First-principles data

Compound; Space group; System; Method; Lattice strain perpendicular to the (0001) planes [%]
rhombohedral cadmium chloride (CdCl2); R-3m; -1% biaxial strain in the (0001) plane; PBE+D3(BJ); 0.973
trigonal WSeTe; P-3m1; -1% biaxial strain in the (0001) plane; r²SCAN+D3(BJ); 0.432
trigonal W3MoS7Se; P3m1; +2% biaxial strain in the (0001) plane; PBE+D3(BJ); -0.646
trigonal GeTiO4; P312; -0.5% biaxial strain in the (0001) plane; DFT-r2SCAN; 0.119
CdSnSb2; R3m; -4.5% biaxial strain in the (0001) plane; DFT-PBEsol; 4.167
low quartz (silica); -; -1% biaxial strain in the (0001) plane; DFT-PBEsol; 0.203
rhombohedral GaAl3PAs3; R3m; -2% biaxial strain in the (0001) plane; DFT-PBE; 0.987
hexagonal Hf2NbMoN4; P-6m2; -0.5% biaxial strain in the (0001) plane; DFT-PBEsol; 0.330
WMo3SeTe7; P3m1; -0.75% biaxial strain in the (0001) plane; r²SCAN+rVV10; 0.379
hexagonal TiMoN2; P-6; +4.5% biaxial strain in the (0001) plane; DFT-PBEsol; -1.554
rhombohedral LiPtF6; R-3; +0.75% biaxial strain in the (0001) plane; DFT-PBEsol; -0.433
trigonal titanium disulfide (TiS2); P-3m1; -1.2% biaxial strain in the (0001) plane; PBE+D3(BJ); 0.512
rhombohedral Ni3Fe; R-3m; -1% biaxial strain in the (0001) plane; DFT-PBEsol; 0.528
MgI2O6; P3; -0.8% biaxial strain in the (0001) plane; PBE+D3(BJ); 1.063
VSnSe4; P3m1; -2% biaxial strain in the (0001) plane; PBE+D3(BJ); 2.232
trigonal AlBN2; P3m1; +1.5% biaxial strain in the (0001) plane; DFT-r2SCAN; -0.382